Calculated properties

Si5C3, isolated sheet
functional: DFT-LDA
average in-plane Young's modulus of the sheet: 127.3 N/m

monoclinic Ta2NbTi2C5 [C2/m, monoclinic], point defect V(C)^{0} (next to 1 Nb, 2 Ta and 3 Ti), 30-atom supercell
functional: DFT (PBE)
mean radial displacement of the defect's first coordination shell (positive outward): 0.106 angstrom
largest displacement magnitude among host-lattice atoms: 0.116 angstrom